- hydrogen-free a-SiOC containing 9 at.% carbon (Si42C10O64 cell), one H2 molecule: transition-state theory on r²SCAN on r²SCAN+rVV10 geometries (remark: not checked against measurements; the glass is a bond-switching model; uncertain by an order of magnitude or more; a real film may be far more permeable) log10 of the permeability in mol/(m s Pa) (dilute gas, 25 °C, median over 5 cells) -18.4, log10 of the permeability in mol/(m s Pa) (dilute gas, 200 °C, median over 5 cells) -16.5, log10 of the permeability in mol/(m s Pa) (dilute gas, 400 °C, median over 5 cells) -15.4, log10 of the permeability in mol/(m s Pa) (dilute gas, 900 °C, median over 5 cells) -14.3
- clean Co(0001) surface, Cl atom (in Cl4Mo; bonded to Mo, and to 3 Co of the surface) of reacted MoCl5 (split into Cl4Mo (on Co) and Cl (on Co)), θ = 1.19 nm⁻²: RPBE ΔSCF on r²SCAN+rVV10 geometries (remark: its lab check passed, but had no case like this; other products may be lower) core-level Cl 2p3/2 binding energy (from the Fermi level, calibrated to one measured line) 198.98 eV
- CH3CH2CHC adsorbed on Pt(111): rev-vdW-DF2 net Bader charge on the adsorbate -0.07 e, work function change on adsorption (one adsorbate per 1.29 nm²) -0.61 eV, highest harmonic wavenumber of the adsorbate 3019 cm-1
- otherwise H-covered Si(001)-2×1, reaction SiCl4(g) → SiCl3* + Cl* (dissociative adsorption) at neighbouring atoms of two dimers in one row (bare Ge and bare Ge), 2.36 nm² cell: transition-state theory on r²SCAN+rVV10 (remark: this method missed its lab check on barriers; a barrierless path may exist) log10 of the rate constant of crossing the barrier in s⁻¹ (from the adsorbed state, 800 °C) 10.4, log10 of the rate constant of crossing the barrier in s⁻¹ (from the adsorbed state, 1000 °C) 10.7
- Rh(cod)Cp adsorbed on Rh(211), cod: 1,5-cyclooctadiene: rev-vdW-DF2 (remark: this method missed its lab check) formation energy (against Rh(cod)Cp(g)) -3.16 eV, formation energy (against Rh(s), CH4(g) and H2(g)) 10.77 eV
- the gas-phase ion-pair formation e⁻ + SnH2(OMe)2 → SnH2(OMe)⁻ + OCH3⁺ (rearranged) + e⁻: r²SCAN-D4//ωB97X-D3(BJ) (remark: not checked against measurements) thermochemical threshold energy at 0 K 8.40 eV
- gaseous MoCl2(CO)3, name: tricarbonyldichloromolybdenum: ωB97M-V//ωB97X-D3(BJ) (remark: a ground state's spin is unsure) electronic energy of the triplet relative to the singlet -0.08 eV
- gaseous SF, name: sulfur monofluoride: binary-encounter-Bethe (BEB) theory on Hartree-Fock orbitals with an ωB97M-V threshold (remark: not checked against measurements) electron energy at the peak of the ionization cross section 83 eV
- otherwise H-covered Si(001)-2×1, strained by +3.0% in its plane, reaction Cl* + H* → HCl(g) (recombinative desorption) with one atom from each of two neighbouring top atoms that aren't dimerised (SiH-Cl and SiH-H), 2.51 nm² cell: rev-vdW-DF2//r²SCAN+rVV10 (remark: r2SCAN+rVV10 missed its lab check on barriers; a lower path may exist) activation barrier 2.01 eV, reverse barrier (from the adsorbed products) 1.18 eV
- the gas-phase reaction Ni(CH2CHCH2)Cp → Ni + cyclo[CH(CH2CHCH2)CHCHCHCH]: transition-state theory on ωB97M-V//PBE0-D3(BJ) with Lindemann falloff (remark: this method missed its lab check on main-group rates; the saddle lies below the separated products; unsure, as CCSD(T) disagrees; a ground state's spin is unsure; the products need a change of spin) log10 of an upper bound on the rate constant in s⁻¹ (300 °C, in 100 Pa of N2) -10.7
- tetragonal (P42/nmc) HfO2 with Y on 12.5% of the cation sites, Si on 6.25% of the cation sites and compensating vacancies on 3.12% of the O sites, stress-free, one quasi-random Hf26Y4Si2O62 cell: LDA (remark: the same calculation in r2SCAN+rVV10 missed its lab check; the tetragonal cell is distorted, and is tetragonal only on average; the cell is held, and may deform if free) mean static permittivity (at fixed strain) 27.9, lowest principal static permittivity (at fixed strain) 22.5, middle principal static permittivity (at fixed strain) 27.6, highest principal static permittivity (at fixed strain) 33.6
- GaN (gallium mononitride), substitutional Os impurity at the Ga site, spin state with total moment 2 μB for defect charge +3 and 1 μB for defect charge +2: HSE06 + one-dimensional multiphonon theory (remark: the repulsion is overstated; such values missed their lab check badly, and real capture can be far faster) direct multiphonon capture cross-section at 300 K (hole capture at charge +2) 1e-20 cm², direct multiphonon capture cross-section at 150 K (hole capture at charge +2) 6.2e-22 cm², direct multiphonon capture cross-section at 450 K (hole capture at charge +2) 3.5e-20 cm², direct multiphonon capture coefficient at 300 K (hole capture at charge +2) 1e-13 cm³/s, activation energy of the capture cross-section near 300 K (hole capture at charge +2) 0.09 eV